Calculated properties

With RPBE on r²SCAN geometries, we obtain for dissolved Hf in trigonal Ta$_2$N in P$\bar{3}$1m (chemical-potential range limited by precipitation of the pure elements or by vacancies forming spontaneously, without other compounds as competing phases) (remark: the same calculation in r2SCAN missed its lab check) an equilibrium activation energy for diffusion by the Ta vacancy mechanism, relative to its most stable site (Ta-rich limit) of 5.70 eV and an equilibrium E$_a$ for Ta-vacancy-assisted diffusion from the ground-state site, N-rich of 4.53 eV.